First-principles data

Formula & Space group & System & Method & Remark & Result \\
\hline
α-Al2O3 & R-3c & Pt on Al's site, charge 0, spin 1/2, about C1 symmetry, nucleus: O with 3 Al at 1.87 to 2.04 Å and 1 Pt at 2.03 Å, 2.03 Å from the atom with the most spin & PBEsol on HSE06 geometries & - & isotropic ¹⁷O hyperfine coupling a -14.0 MHz; axial ¹⁷O hyperfine coupling b (A∥ = a + 2b) -3.76 MHz; quadrupole coupling eQVzz/h of ¹⁷O -4.31 MHz; net spin on the atom (in its Voronoi cell) 0.019 electrons \\
the gas-phase insertion WF6 + SiHCl → W(SiHClF)F5 & - & - & ωB97X-D3(BJ) & - & activation entropy at 298 K and 1 bar (from separated reactants, singlet path) -141.2 J/(mol K); zero-point contribution to the activation enthalpy (from separated reactants, singlet path) 5.0 kJ/mol \\
SiO$_2$ on (11$\bar{2}$0)-oriented SiC (4H polytype) & - & C atom (bonded to 1 H at 1.09 Å and 3 Si at 1.79 to 1.84 Å; bonded to the added H; 1.0 Å into the 4H-SiC from the interface) at N on C's site with added H (charge 0; 2.1 Å into the 4H-SiC from the interface) in a stack & r2SCAN ΔSCF on HSE06 geometries & atoms' shifts narrowly missed their lab check; one small model of the interface & core-level C 1s binding-energy shift (relative to the same atom without the defect) -1.63 eV \\
gas-phase dissociative electron attachment e⁻ + SeMePh → SePh + CH3⁻ & - & - & ωB97M-V//ωB97X-D3(BJ) & not checked against measurements & thermochemical threshold energy at 0 K 2.42 eV \\